{"formula": "Si occupying Ni sites at a symmetric tilt boundary in CsCl-type NiAl (Σ = 5, boundary plane (310), tilt axis [001])", "case": "with 3.86 solute atoms per square nanometre", "xc": "DFT-r2SCAN", "remark": "the solute changed the boundary's structure", "shortest silicon-nickel distance [Å]": 2.28, "shortest silicon-aluminum distance [Å]": 2.41, "extra boundary-normal displacement of the grains compared with the clean boundary (positive = expansion) [Å]": 0.20}